At the optB88-vdW//rev-vdW-DF2 level, H loss from SiH2I2* to give SiHI2* and H* on the Si-terminated (110) facet of Mo3Si already carrying 8.9 Cl adatoms per nm² (surface cell area 1.35 nm²) (remark: the same calculation in rev-vdW-DF2 missed its lab check on clean surfaces' barriers; the barrier may be too high, as the path starts above the reactants' lowest state; the surface itself rearranges; the layer rearranges into a higher form than its reference, and a lower one may exist; it binds differently on the clean surface) shows an energy of the transition state less that on the clean surface, both relative to the gas of 3.83 eV.